| Formula | Symmetry | Method | Remark | Result |
|---|---|---|---|---|
| CaEu2Te3 (calcium europium telluride) | P-3m1 | DFT (r2SCAN) | - | mass density 5.84 g cm⁻³; ΔE vs. competing phases 5 meV/atom; E_coh per atom 4.16 eV per atom; DOS at E_F 0.11 per eV per atom |
| CoMnF4 (cobalt manganese fluoride) | P2/m | r2SCAN+U | - | volume 12.5 A^3/atom |
| SrLaNI2 | C2/m | hybrid DFT (HSE06) | - | calculated E_gap 2.94 eV |
| RbCaI3 | Pnma | r2SCAN+rVV10 | - | magnetic moment per atom 0.00 μ_B/atom |
| CsAgF5 (cesium silver fluoride) | P4/nmm | DFT (r2SCAN) | - | mass density 4.23 g cm⁻³; E_coh per atom 2.80 eV per atom |
| K2CdZnP2 (potassium cadmium zinc phosphide) | Ibam | r2SCAN+rVV10 | - | mass density 3.73 g cm⁻³; ΔE vs. competing phases 33 meV/atom; E_coh per atom 2.49 eV per atom |
| WCoSi (tungsten cobalt silicide) | Imma | DFT (r2SCAN) | - | elastic shear modulus 188 GPa; Young modulus 469 GPa |
| Tm2Ag5In | R-3m | DFT (PBE) | 4f moments left out | magnetic moment per atom 0.00 μ_B/atom |
| BaSr2Zn3Si3 (barium strontium zinc silicide) | P-6m2 | DFT (r2SCAN) | - | mass density 4.40 g cm⁻³; ΔE vs. competing phases 19 meV/atom; E_coh per atom 3.15 eV per atom; DOS at E_F 0.38 per eV per atom |
| LuInS2 (lutetium indium sulfide) | R-3m | r2SCAN+rVV10 | - | volume 24.1 A^3/atom |
| Li3ZnGaGe4 (lithium zinc gallium germanide) | P6_3mc | DFT (PBE) | - | magnetic moment per atom 0.00 μ_B/atom |
| Rb2NiAs2 (rubidium nickel arsenide) | Cmcm | DFT (r2SCAN) | - | E_form -0.52 eV per atom |
| BiTlSeBr2 | P2_1/m | rev-vdW-DF2 | - | E_form -0.64 eV per atom |
| PSBr3 | Pnma | r2SCAN+D4 | - | calculated smallest direct gap 2.58 eV |
| Ca2MnSb2 (calcium manganese antimonide) | Ibam | DFT (r2SCAN) | - | magnetic moment per atom 0.00 μ_B/atom |
| beta-SnNa | - | DFT (r2SCAN) | - | magnetic moment per atom 0.00 μ_B/atom |
| Ti2FeNiSb2 (titanium iron nickel antimonide) | R3m | DFT (r2SCAN) | - | magnetic moment per atom 0.00 μ_B/atom |
| Ni8MnS8 (nickel manganese sulfide) | Fm-3m | DFT (r2SCAN) | - | volume 15.1 A^3/atom |
| CuLu3SiS7 | P6_3 | r2SCANh | - | E_form -1.71 eV per atom |
| HgS2O7 | P2_1/c | DFT (r2SCAN) | - | volume 14.1 A^3/atom |
| CrFeSi2 (chromium iron silicide) | P2_1 | DFT (r2SCAN) | the magnetic order is undecided | magnetic moment per atom 0.00 μ_B/atom |
| Cs3K2NaSb2 (cesium potassium sodium antimonide) | P3m1 | DFT (PBE) | - | magnetic moment per atom 0.00 μ_B/atom |
| LiLaC2N4 | I4/mcm | DFT (r2SCAN) | - | magnetic moment per atom 0.00 μ_B/atom |
| SiOS | R-3 | DFT (r2SCAN) | - | volume 21.4 A^3/atom |